Simulation summary

Within rev-vdW-DF2, Ru substituting for S in free-standing monolayer 2H-MoS2 is found to have a favored charge state with the Fermi energy at the gap centre of 0.00 e.